First-principles data

Compound & Space group & Theory & Volume [Å³ per atom] \\
\hline
PbCdSSe & R3m, rhombohedral & r2SCAN & 24.7 \\
AgInGa4Te3SSe4 & Cm & r2SCAN+D4 & 27.2 \\